DFT results

* TiSiTe6 (space group C2/m, No. 12): r2SCAN+rVV10 stiffness coefficient c44 27.7 GPa, stiffness coefficient c55 7.7 GPa, stiffness coefficient c66 11.4 GPa, stiffness coefficient c15 0.6 GPa, stiffness coefficient c25 -0.8 GPa, stiffness coefficient c35 -3.7 GPa
* YBiO2S (space group P21/m): DFT-r2SCAN stiffness coefficient c46 -19.1 GPa